Calculations on the gas-phase protolysis MoCp2Cl2 + HI → MoCp2ClI + HCl with PW6B95-D3(BJ)//ωB97X-D3(BJ) (remark: the same calculation in ωB97M-V missed its lab check on activation energies; spin-contaminated) yield an activation enthalpy at 298 K (from separated reactants, singlet path) of 68.0 kJ/mol.

Calculations on the gas-phase protolysis Pt(CH3)2(CO)2 + N2H4 → Pt(NH2NH)(CH3)(CO)2 + CH4 with PBE0-D3(BJ)//ωB97X-D3(BJ) (remark: the same calculation in ωB97M-V missed its lab check on activation energies) yield an activation enthalpy at 298 K (from separated reactants, singlet path) of 161.4 kJ/mol.